With harmonic phonons in HSE06 (as a correction to r2SCAN's, with PBEsol+U's Born charges), we obtain for Mn5Na4O12 [No. 15] a HSE06-calculated single-axis √⟨u²⟩ of O at T = 298 K of 0.076 Å and an average O phonon frequency (HSE06) of 478 1/cm.
With harmonic phonons in HSE06 (as a correction to r2SCAN's), we obtain for Lu2MoO6 [C2/c] a HSE06-calculated single-axis √⟨u²⟩ of O at T = 298 K of 0.087 Å and an average O phonon frequency (HSE06) of 448 1/cm.
Calculations on Ca4Nb2O9 [No. 165] with harmonic phonons in HSE06 (as a correction to r2SCAN's) yield a HSE06-calculated single-axis √⟨u²⟩ of O at T = 298 K of 0.085 Å and an average O phonon frequency (HSE06) of 420 1/cm.
With harmonic phonons in HSE06 (as a correction to r2SCAN's, with PBEsol+U's Born charges), we obtain for NiO [Fm-3m] a HSE06-calculated single-axis √⟨u²⟩ of O at T = 298 K of 0.068 Å and an average O phonon frequency (HSE06) of 416 1/cm.
With harmonic phonons in HSE06 (with PBEsol+U's Born charges), we obtain for AlO8W3 [No. 2] a HSE06-calculated single-axis √⟨u²⟩ of O at T = 298 K of 0.068 Å and an average O phonon frequency (HSE06) of 492 1/cm.
Calculations on MgNi4O8 [R-3m] with harmonic phonons in HSE06 (as a correction to r2SCAN's, with PBEsol+U's Born charges) yield a HSE06-calculated single-axis √⟨u²⟩ of O at T = 298 K of 0.068 Å and an average O phonon frequency (HSE06) of 523 1/cm.
With harmonic phonons in HSE06 (as a correction to r2SCAN's), we obtain for orthorhombic InLaO3 [No. 62] a HSE06-calculated single-axis √⟨u²⟩ of O at T = 298 K of 0.09 Å and an average O phonon frequency (HSE06) of 373 1/cm.
With harmonic phonons in HSE06 (as a correction to r2SCAN's), we obtain for spinel GeMg2O4 a HSE06-calculated single-axis √⟨u²⟩ of O at T = 298 K of 0.065 Å and an average O phonon frequency (HSE06) of 494 1/cm.